Simulation summary

crystal; symmetry; case; method; average outward displacement of the defect's nearest neighbors [Å]; largest displacement of a host atom [Å]
PdS2; Pbca; neutral antisite Pd on the S sublattice (Pd_S), simulation box of 24 atoms; LDA; -0.081; 0.456